DFT results

ordered GaTe0.5Se0.5 (Pnma, orthorhombic), freestanding sheet, 1 ML by r²SCAN+D3(BJ) (remark: doubtful) → mh* (harmonic average over directions) 2.767 m₀
SnSi5C6 (P-4m2, tetragonal), H_{i}^0 defect, 48-atom simulation cell by DFT-HSE06 → calculated largest eigenvalue gap in the neighborhood of the Fermi level 1.527 eV, calculated energy gap between occupied and unoccupied states 0.000 eV